Computed values

## Ca2MgAu4Ga3 in P-4m2
r²SCAN results
formation energy: -0.63 eV/atom

## WFeNi2 in I4/mmm
r²SCAN results
formation energy: 0.07 eV/atom

## YAgAu in P4/nmm
r²SCAN results
formation energy: -0.65 eV/atom

## K5SiO4(OH) in C2/m
r²SCAN results
formation energy: -2.03 eV/atom

## CaPt2In7 in I4/mmm
r²SCAN results
formation energy: -0.48 eV/atom

## Ca2AuGe in P21/m
r²SCAN results
formation energy: -0.75 eV/atom

## YPt3Si2 in C2/m
r²SCAN results
formation energy: -1.11 eV/atom

## Ca2PdSi in Amm2
r²SCAN results
formation energy: -0.66 eV/atom